{"formula": "monoclinic In3Ag5O4", "sg": "C2/m", "xc": "GGA-PBE", "formation energy [eV/atom]": -0.27}
{"formula": "orthorhombic SbB3N4", "sg": "Pmm2", "xc": "MACE-MPA-0 (machine-learned potential)", "remark": "doubtful: it includes the strain energy of another functional's geometry", "formation energy [eV/atom]": -0.12}
{"formula": "trigonal MgAu2C2", "sg": "P-3m1", "xc": "GGA-PBE", "formation energy [eV/atom]": 1.19}
{"formula": "orthorhombic SrNiCd", "sg": "Pnma", "xc": "GGA-PBE", "formation energy [eV/atom]": -0.13}